Simulation summary

crystal  space group  case  functional  shortest P-Rh distance [Å]  distance of P from the nearest ideal Rh site [Å]  length of P's hop [Å]
Rh  Fm$\bar{3}$m, no. 225  P$_\text{i}$ migration, at the highest saddle for diffusion in three dimensions, P next to 4 Rh  r2SCAN  2.05  1.56  1.64